Computed values

compound, space group, functional, result
Tl2PbFeBr6, P-1, r2SCAN+U+rVV10, calculated Eg 2.80 eV
Ba3 Br1 Ga1 S4, Pnma, r2SCAN+rVV10, electron DOS effective mass 0.62 m0; effective conduction band density of states (300 K) 1.2e+19 cm⁻³; ΔE to next CB 0.14 eV; mh* 1.8 m0; hole density-of-states effective mass 1.9 m0; effective density of states for holes at room temperature 6.8e+19 cm⁻³
ScPt2Sn, Cmcm, r2SCAN, Sc 3d PDOS at EF (states/eV/Sc atom) 0.30; Pt 5d PDOS at EF (states/eV/Pt atom) 0.19; Sn 5s PDOS at EF (states/eV/Sn atom) 0.048; Sn 5p PDOS at EF (states/eV/Sn atom) 0.31
Co1 Ga1 Y3, C2/m, r2SCAN, occupation n_4d per Y atom 2.0; occupied Y 4d band centre relative to EF -1.48 eV; occupation n_3d per Co atom 7.9; occupied Co 3d band centre relative to EF -1.84 eV; occupation n_4s per Ga atom 1.2; occupied Ga 4s band centre relative to EF -6.20 eV